DFT-HSE06 gives Li on the Mg site in Al<sub>2</sub>GaZnMg in I4mm (1 in 5) a substitution energy of -0.3 eV.
DFT-PBEsol predicts that Nb<sub>2</sub>Te<sub>3</sub> (100) in C2/m (18.6 Å film) has a surface energy σ of 0.2 J/m2.
DFT-HSE06 gives Ca substituting for Mg (site 2 of 2) in MgS in Pmmn (1 in 24) a cell parameter a of 4.059 Å, a lattice parameter b of 12.47 Å, a c of 5.880 Å, an average distance from the dopant site to its 4 nearest neighbors of 2.678 Å and a lattice volume change on a per-atom basis of 1.205 %.
PET-OMat-S (machine-learned potential) gives SrAsH (110) in P2<sub>1</sub>/m (6.3 Å film) a surface energy σ of 0.3 J/m2.